compound; space group; method; compression modulus [GPa]
monoclinic Hg1 Mg2 Se4 Sn1; C2/m; PET-OMat-S+D3(BJ) (machine-learned potential); 63
Co7Fe; Imm2; MACE-MPA-0 (machine-learned potential); 177